{"formula": "AuAgSr₂O₄", "sg": "C2/m, No. 12", "case": "point defect Na_Sr, 1 out of 6", "xc": "vdW-DF3-opt2", "remark": "doubtful: it includes the strain energy of another functional's geometry", "substitution energy [eV]": 4.02}
{"formula": "PdTi₂S₆", "sg": "P1̄, No. 2", "case": "two-dimensional (2D) nanosheet, layer count 1", "xc": "HSE06+D3", "cleaving energy [J m⁻²]": 0.30}
{"formula": "diiron silicide", "sg": "P3̄m1, No. 164", "case": "(112̄0)-oriented surface, 7.8 Å thin film", "xc": "SOGGA", "density of states within about 0.2 eV of the Fermi energy [states/eV per atom]": 0.968, "electron spin polarization in an energy window around EF [%]": -8.06, "largest atomic spin magnetic moment [Bohr magnetons]": 2.463}
{"formula": "Au3Ag7Sn", "sg": "P3m1", "case": "neutral Sn interstitial, 33-atom cell, from the pure elements", "xc": "GGA-PBEsol", "remark": "doubtful: the cells may differ in a second way, such as a distortion that only some of them made, so their differences needn't come from the stated change", "formation enthalpy [eV]": -0.95}
{"formula": "Sn₂Co₃Se₂", "sg": "R3̄m, No. 166", "case": "point defect Pb_Sn (8-fold site), 1 out of 8", "xc": "GGA-PBEsol", "cell parameter a [Å]": 5.368, "c [Å]": 13.61, "⟨d⟩ from the doped site to its 8 NNs [Å]": 2.790, "relative variation of the volume per atom [%]": 0.998}
{"formula": "InPd₂Pu₂", "sg": "P4/mbm, No. 127", "case": "(100)-oriented surface, 11.1 Å thin film", "xc": "PBEsol+SOC", "remark": "not the ground state", "workfunction [eV]": 3.19}
{"formula": "Mg₂SrAs₂", "sg": "P3̄m1, No. 164", "case": "(112̄0)-oriented surface, 13.2 Å thin film", "xc": "GGA-PBEsol", "calculated smallest direct gap [eV]": 1.212}
{"formula": "CuRh₄Zr₅", "sg": "P4/mmm, No. 123", "xc": "HSE", "remark": "doubtful: it includes the strain energy of another functional's geometry", "ΔHf [eV per atom]": -0.76}
{"formula": "Zn₅Pd", "sg": "Cmmm, No. 65", "case": "(010)-oriented surface, 17.3 Å thin film", "xc": "GGA-PBEsol", "calculated band gap [eV]": 0.00}
{"formula": "AlIrTiMg", "sg": "F4̄3m, No. 216", "case": "(110)-oriented surface, 13.1 Å thin film", "xc": "r²SCAN+SOC", "specific surface energy [J m⁻²]": 1.91}
{"formula": "willemite (zinc orthosilicate)", "xc": "SevenNet-0 (machine-learned potential)", "ΔHf [eV per atom]": -2.09, "measured": "formation enthalpy -1636.7 kJ/mol, or -2.4233 eV/atom (298 K)"}
{"formula": "CoOsBaO₆", "sg": "P312, No. 149", "xc": "HSE12", "largest atomic spin magnetic moment [Bohr magnetons]": 0.552}
{"formula": "Al₂NiTa", "sg": "P4/mmm, No. 123", "case": "(110)-oriented surface, 4.0 Å thin film", "xc": "HSE", "workfunction [eV]": 4.38}
{"formula": "GaIn₅P₅As", "sg": "Pmm2, No. 25", "case": "neutral point defect Vac_P (site 3 of 5), 24-atom cell, chemical potentials of the pure elements", "xc": "WC", "remark": "doubtful: it includes the strain energy of another functional's geometry", "formation enthalpy [eV]": 2.21}
{"formula": "YMg₅Ba₄", "sg": "P4/mmm, No. 123", "case": "(110)-oriented surface, 11.6 Å thin film", "xc": "optPBE-vdW", "workfunction [eV]": 2.82}
{"formula": "chalcopyrite copper aluminum telluride", "case": "point defect Re_Al, 1 out of 8", "xc": "revTPSS", "remark": "doubtful: it includes the strain energy of another functional's geometry", "substitution energy [eV]": 4.19}